DFT results

With r2SCAN+rVV10, we obtain for Fe2Se in Cmcm an average partial charge on iron by Bader partitioning of 0.29 e and an average partial charge on selenium by Bader partitioning of -0.58 e. Calculations on LaNi2Sn2 in I4/mmm with DFT-r2SCAN yield a La 5d PDOS at E_F (states/eV/La atom) of 0.94, a La 4f PDOS at E_F (states/eV/La atom) of 0.078, a Ni 3d PDOS at E_F (states/eV/Ni atom) of 0.83, a Sn 5s PDOS at E_F (states/eV/Sn atom) of 0.045 and a Sn 5p PDOS at E_F (states/eV/Sn atom) of 0.40. Calculations on K3Zn2PtO6 in C2/m with DFT-r2SCAN yield a total magnetic moment per atom of 0.08 Bohr magnetons per atom. Calculations on SrCaCdBiAs in Cmc2_1 with r2SCAN+rVV10 yield an average Bader volume of Sr of 21.5 Å3, an average Bader volume of Ca of 14.6 Å3, an average Bader volume of Cd of 24.2 Å3, an average Bader volume of Bi of 48.9 Å3 and an average Bader volume of As of 37.1 Å3. With DFT-r2SCAN, we obtain for NiAuSe2 in P6_3/mmc a volume per atom of 20.4 Å³/atom. Calculations on KCo2PdCl8 in P-1 with r2SCAN+U+rVV10 yield a formation energy from the elements of -1.03 eV per atom. With DFT-r2SCAN, we obtain for FeRuRh2 in I4/mmm a volume per atom of 13.4 Å³/atom. Calculations on Cs2Ca3(SO4)4 in P2_1/c with DFT-r2SCAN yield a theoretical minimum direct energy gap of 6.11 eV.